{"compound": "KTcCl₃", "space_group": "C2/c, monoclinic", "method": "r²SCAN and r²SCAN+rVV10", "static dielectric constant κ": 8.7}
{"compound": "AgNi₂GaF₈", "space_group": "Cmmm, orthorhombic", "method": "r²SCAN+U and HSE06", "static dielectric constant κ": 7.5}
{"compound": "K2P2S6", "space_group": "Immm", "method": "r²SCAN and r²SCAN+rVV10", "static dielectric constant κ": 7.2}
{"compound": "Sn₃GeSe₄", "space_group": "Pm, monoclinic", "method": "r²SCAN and r²SCAN+rVV10", "static dielectric constant κ": 28.6}
{"compound": "BaGeS3", "space_group": "P21/c", "method": "r²SCAN and r²SCAN+rVV10", "static dielectric constant κ": 13.5}
{"compound": "MgCd2O3", "space_group": "Cc", "method": "r2SCAN", "static dielectric constant κ": 8.7}
{"compound": "Nb2Pd3Se8", "space_group": "Pbam", "method": "r2SCAN", "static dielectric constant κ": 15.1}
{"compound": "triclinic Ag₂Mo₂O₇", "method": "r2SCAN", "static dielectric constant κ": 16.7, "measured": "static permittivity = 13.3 (ceramic, microwave frequency, sintered at 460 °C)"}
{"compound": "CuC₃N₃H₄Br", "space_group": "P1̄, triclinic", "method": "r²SCAN and r²SCAN+rVV10", "static dielectric constant κ": 4.4}
{"compound": "Sr3MoO6", "space_group": "P21/c", "method": "r2SCAN", "static dielectric constant κ": 24.1}
{"compound": "VMo₂S₄", "space_group": "C2/m, monoclinic", "method": "r²SCAN+U and HSE06", "static dielectric constant κ": 13.1}
{"compound": "AlRuF₆", "space_group": "R3̄, rhombohedral", "method": "r²SCAN and HSE06", "static dielectric constant κ": 5.0}
{"compound": "Ca₂V₂O₇(O₂)", "space_group": "C2/c, monoclinic", "method": "r²SCAN and HSE06", "static dielectric constant κ": 7.3}
{"compound": "Hg₃BeS₄", "space_group": "I4̄2m, tetragonal", "method": "r2SCAN", "static dielectric constant κ": 19.4}
{"compound": "FeIn2O4", "space_group": "I41/amd", "method": "r²SCAN+U and PBEsol+U", "static dielectric constant κ": 14.9}
{"compound": "Ca₂Mn₂Si₄O₁₁(OH)₄·2H₂O", "space_group": "C2, monoclinic", "method": "r²SCAN+U and HSE06", "static dielectric constant κ": 7.2}
{"compound": "NiSiO₃", "space_group": "C2/c, monoclinic", "method": "r²SCAN+U and HSE06", "static dielectric constant κ": 6.8}
{"compound": "VAs2O7", "space_group": "P21", "method": "r²SCAN+U and HSE06", "static dielectric constant κ": 12.7}
{"compound": "ZnScAlS₄", "space_group": "Imma, orthorhombic", "method": "r2SCAN", "static dielectric constant κ": 13.2}
{"compound": "InPSeS3", "space_group": "P1", "method": "r²SCAN and r²SCAN+rVV10", "static dielectric constant κ": 9.0}
{"compound": "BaSiSe₃", "space_group": "C2/m, monoclinic", "method": "r²SCAN and r²SCAN+rVV10", "static dielectric constant κ": 14.2}
{"compound": "Y₂Si₄CN₆", "space_group": "P2₁/c, monoclinic", "method": "r2SCAN", "static dielectric constant κ": 16.5}
{"compound": "MgSb₄Se₇", "space_group": "P3̄m1, trigonal", "method": "r²SCAN and r²SCAN+rVV10", "static dielectric constant κ": 86.8}
{"compound": "NaTmGeO₄", "space_group": "Pnma, orthorhombic", "method": "r2SCAN", "static dielectric constant κ": 8.2}